DFT results

Ag1 Pd1 [#156], biaxially strained by -2.4% in the (112̄0) plane
functional: DFT (PBE)
lattice strain Δd/d_0 of the (112̄0) planes: 3.158 %

Ga3AlP3As [R3m], -1.5% biaxial strain in the (11-20) plane
functional: DFT (PBEsol)
lattice strain Δd/d_0 of the (112̄0) planes: 0.916 %

CuPt-ordered Ga2PAs [R3m], +0.75% biaxial strain in the (11-20) plane
functional: DFT (PBEsol)
lattice strain Δd/d_0 of the (112̄0) planes: -0.393 %

HfCo6Ge4Si2 [P-6m2], -1% biaxial strain in the (11-20) plane
functional: r2SCAN meta-GGA
lattice strain Δd/d_0 of the (112̄0) planes: 0.659 %

α-quartz SiO2 [P3221], +0.75% biaxial strain in the (11-20) plane
functional: DFT (PBEsol)
lattice strain Δd/d_0 of the (112̄0) planes: -0.146 %

MnNiP [P-62m], -0.8% biaxial strain in the (11-20) plane
functional: DFT (PBEsol)
lattice strain Δd/d_0 of the (112̄0) planes: 0.769 %

hexagonal InGaO₃, biaxially strained by -3% in the (112̄0) plane
functional: DFT-LDA
lattice strain Δd/d_0 of the (112̄0) planes: 3.497 %

wurtzite magnesium telluride [#186], biaxially strained by +1% in the (112̄0) plane
functional: DFT (PBEsol)
lattice strain Δd/d_0 of the (112̄0) planes: -1.046 %